First-principles data

r2SCAN predicts that Ge at the Sb position (next to 2 S, 2 Se and 1 Te) in monoclinic AsSb3STe2Se3 (space group Cm, #8) (1 in 9) (remark: doubtful: it includes the strain energy of another functional's geometry) has a substitutional energy of 0.5 eV.

PBE gives N at the C position (site 1 of 2) in ε-Fe2N-type ditungsten carbide (1 in 9) a substitutional energy of 0.0 eV.

r2SCAN gives Ge at the Sn position in hexagonal AgCu2Sn (space group P-6m2, #187) (1 in 8) a substitutional energy of 0.3 eV.

PET-OMat-S (machine-learned potential) predicts that S at the P position in zincblende boron phosphide (space group F-43m, #216) (1 in 27) has a substitutional energy of 1.1 eV.

PBE gives C substituting for N in Ga4PN3 (space group P-43m) (1 in 12) (remark: doubtful: it includes the strain energy of another functional's geometry) a substitutional energy of 2.5 eV.

r2SCAN gives Ga at the Ge position in melilite-type Ba2ZnGe2O7 (1 in 4) a substitutional energy of 2.2 eV.

PBEsol predicts that Ti at the Ta position (site 2 of 2) in monoclinic ordered Ta0.8Nb0.2C (space group C2/m, #12) (1 in 12) has a substitutional energy of -0.9 eV.

PBE gives Cr at the W position in hexagonal ordered W0.5Mo0.5SeS (space group P-6m2, #187) (1 in 4) (remark: doubtful: it includes the strain energy of another functional's geometry) a substitutional energy of 0.9 eV.

PBE gives a substitutional N atom in a sheet of carbon (1 in 32) (remark: doubtful: it includes the strain energy of another functional's geometry) a substitutional energy of 0.9 eV.

LDA predicts that N at the C position (site 8 of 8) in rhombohedral SiC4 (space group R3m, #160) (1 in 32) (remark: doubtful: it includes the strain energy of another functional's geometry) has a substitutional energy of -1.6 eV.

PBEsol gives Ti at the Cr position in rhombohedral lanthanum chromite (space group R-3c, #167) (1 in 8) a substitutional energy of -2.2 eV.

PBEsol gives Sc substituting for Nb in NbMoSe3Te (space group P3m1) (1 in 4) (remark: doubtful: it includes the strain energy of another functional's geometry) a substitutional energy of -0.7 eV.

PBE gives Mg at the Ga position in rhombohedral ordered Sc0.5Ga0.5N (space group R-3m, #166) (1 in 7) a substitutional energy of -0.6 eV.

LDA gives Sb at the Se position (site 2 of 4) in monoclinic MoSSe (space group Pm, #6) (1 in 8) a substitutional energy of 2.0 eV.

PBEsol gives Sn at the Al position (site 5 of 6) in monoclinic Al6As4PSb (space group Cm, #8) (1 in 12) (remark: doubtful: it includes the strain energy of another functional's geometry) a substitutional energy of 1.4 eV.

r2SCAN predicts that a substitutional In atom in hcp titanium (1 in 36) has a substitutional energy of -0.5 eV.

r2SCAN+SOC predicts that vanadium at the Hf position in tetragonal Hf2Au (space group I4/mmm, #139) (under -0.75% of biaxial strain in the (001) plane, 1 in 18) (remark: doubtful: it includes the strain energy of another functional's geometry) has a substitutional energy of 1.3 eV.

LAK gives vanadium at the Ti position in trigonal TiNb3Mo2C3 (space group P3m1, #156) (1 in 4) (remark: doubtful: it includes the strain energy of another functional's geometry) a substitutional energy of 0.4 eV.

RPBE gives P substituting for O (site 1 of 4) in SnSiO4 (space group P21) (1 in 16) (remark: doubtful: it includes the strain energy of another functional's geometry) a substitutional energy of 4.3 eV.

PBEsol predicts that Ag substituting for Cd (next to 3 Se and 1 Te) in Cd3Hg3Se2Te4 (space group P3m1) (1 in 9) has a substitutional energy of 1.3 eV.

SCAN gives Ga at the Al position (4-fold site) in trigonal Al2CS (space group P3m1, #156) (1 in 18) (remark: doubtful: it includes the strain energy of another functional's geometry) a substitutional energy of 1.1 eV.

PBEsol gives In substituting for Pb in MoPb2 (space group P3112) (1 in 18) a substitutional energy of -0.7 eV.

WC gives K at the Ba position in orthorhombic ordered Ba0.5Ca0.5Al4 (space group Cmmm, #65) (1 in 4) (remark: doubtful: it includes the strain energy of another functional's geometry) a substitutional energy of 1.5 eV.

PBE predicts that Br substituting for Te in a sheet of Sb2Se2Te (1 in 7) has a substitutional energy of -0.4 eV.